First-principles data

According to r2SCAN, an O atom (bonded to 4 In; to 3 In without the defect; 3.99 Å from the defect) at interstitial H (charge -1; as a hydroxyl; nearest metals Ga at 2.5 Å, In at 2.6 Å, In at 2.8 Å, In at 2.8 Å and In at 3.1 Å) in reduced-density amorphous InGaZnO₄ (ρ = 5.24 g cm⁻³) (remark: such values missed their lab check; a learned potential made the glass; metals trap two of the electrons, and in HSE06 such forms are almost never as stable as charge +1) has an oxygen-17 quadrupolar coupling C_Q of 3.81 MHz and a quadrupolar asymmetry parameter ηQ of 0.61.